Calculations on Ag on Zn's site in zinc-blende ZnSe (F-43m) (charge -1, atom: Se with 3 Zn at 2.40 Å and 1 Ag at 2.59 Å, 2.6 Å from the defect) with r2SCAN ΔSCF (remark: such values missed their lab check, which had only other elements) yield a Se 3d core-electron binding energy shift (ΔCEBE) relative to the pristine lattice of -0.73 eV, a Se 3d BE shift due to initial-state effects, relative to the perfect lattice of -0.73 eV and a final-state contribution to the Se 3d core-level shift relative to the perfect crystal of 0.00 eV.